Calculated properties

r2SCAN run on Ta2CAs in #194 finished: magnetization M = 0.00 μB per atom
r2SCAN run on ThNi in #62 finished: magnetization M = 0.06 μB per atom
r2SCAN+rVV10 run on Ce4SnSb2 in #122 finished: magnetization M = 0.86 μB per atom
r2SCAN run on CsBF4 in #62 finished: magnetization M = 0.00 μB per atom